First-principles data

[revTPSS] Ba2SrV2O8 (space group R-3m) (remark: doubtful: the cell and its end members may not have kept one structure): energy of mixing ΔE_mix (reference states: Ba3V2O8 and Sr3V2O8, both in space group R-3m) = 14.98 meV/atom